Computed values

## ordered Zr₀.₂₅Ti₀.₇₅N in Pm3̄m, no. 221, Zr-site vanadium, 1 out of 4
r²SCAN results
substitution energy E_sub: 1.0 eV

## PtNiSi in F-43m, (110) surface, 5.8 Å film
LDA results
electron work function: 5.0 eV